Calculated properties

Zr4W3Re5 (Pm), (011) surface by r2SCAN → surface formation energy 3.13 J/m2